Computed values

TlCu4Br5 (P-4m2); r2SCAN+rVV10; bulk modulus K: 45 GPa
NaInCr2O8·2H2O (C2/m); r2SCAN; bulk modulus K: 45 GPa